When an O atom (bonded to 1 In, 2 Ga and 1 Zn at 1.86 to 2.27 Å) in InGaZnO$_4$ (amorphous) (quenched structure 6, no defects) is calculated with DFT (r2SCAN) (remark: such values missed their lab check; a learned potential made the glass), the nuclear quadrupole coupling constant C_Q of ¹⁷O is -2.36 MHz and the quadrupole asymmetry parameter η is 0.10.